Calculated properties

compound; space group; system; functional; remark; result
Cu2CaGeTe4; I-42m; -1.6% biaxial strain in the (100) plane; HSE03; -; "computed smallest direct gap 1.487 eV; energy relative to the unstrained cell 1.769 meV/atom; mean in-plane stress, positive in tension -0.578 GPa"
Na2InBiCl6; R3; -; r2SCAN; without LO-TO splitting; highest zone-center phonon frequency 248 cm⁻¹
2H delafossite CuO2Y; -; -; QSGW; -; computed smallest direct gap 5.290 eV
Mo4S7Te; R3m; -; HSE06; -; volume 18.9 Å³ per atom
monoclinic AsCd3ClI2; No. 6; on the lattice of Cd3SbClI2; r2SCAN; without LO-TO splitting; highest zone-center phonon frequency 210 cm⁻¹
rhombohedral CsInO2; No. 160; -; mBJ; doubtful; hole mass (harmonic mean over directions) 2.109 m_e
orthorhombic Cs3Hg2Rb3Te3Zn; No. 44; -; AK13; doubtful; hole mass (harmonic mean over directions) 1.563 m_e
tetragonal O4Rb3V; No. 121; -; r2SCAN; -; "density 3.407 g/cm³; mean distance to the nearest neighbour 2.120 Å; lattice constant a 5.836 Å; lattice constant c 10.63 Å; mean distance from the Rb site to its 4 nearest neighbours 2.786 Å"
AgInCl4; I-4; at 1.5 GPa; PET-MAD-S 1.6+D3(BJ) (machine-learned potential); without LO-TO splitting; highest zone-center phonon frequency 326 cm⁻¹
triclinic Cd2Mg4SeTe5; No. 1; -; r2SCAN; -; computed band gap 2.23 eV
Ba2SrZn3O6; C2; -; AM05; -; volume 16.1 Å³ per atom
Pb3BeN2O; P4/mmm; -; HSE06; -; formation energy 0.13 eV per atom